First-principles data

- Re₂S₃Se (No. 164): r2SCAN+D3(BJ) density of states N(E) averaged over approximately E_F ± 0.4 eV 0.809 states/eV per atom
- Nb₃AsP₂ (No. 5), +0.8% biaxial strain in the (100) plane: r2SCAN meta-GGA atomic volume 17 Å³ per atom
- NbTa (R-3m): PET-OMat-S (machine-learned potential) atomic volume 19 Å³ per atom
- ScInAl₂O₆ (No. 164), -2% uniaxial strain along [11-20]: GGA-PBEsol strain energy E_s 3.111 meV per atom, uniaxial stress σ (positive in tension) -4.561 GPa